Computed values

Calculations on titanium orthosilicate (space group Cmmm) with DFT-LDA yield a theoretical minimum vertical band gap of 1.011 eV.
Calculations on Be2SnGeP4 (space group I-4) (-0.5% biaxial strain in the (001) plane) with HSE06 hybrid DFT yield a theoretical minimum vertical band gap of 1.836 eV, a strain energy Es of 0.481 meV atom⁻¹ and a mean biaxial stress (tension positive) of -0.837 GPa.
With HSE06 hybrid DFT, we obtain for Sn2GeSi7 (space group R3m) a theoretical minimum vertical band gap of 0.784 eV.
With r2SCAN+D4, we obtain for matlockite-type BaFCl (space group P4/nmm) (+1.2% shear strain between [001] and [110]) a theoretical minimum vertical band gap of 5.931 eV.